Calculations on ZnI/Mo(110) with rev-vdW-DF2 (remark: a bond is so stretched that an adsorbate may be little more than its pieces) yield a minimum adsorbate–surface Zn–Mo distance of 2.63 angstrom and a minimum adsorbate–surface I–Mo distance of 2.83 angstrom.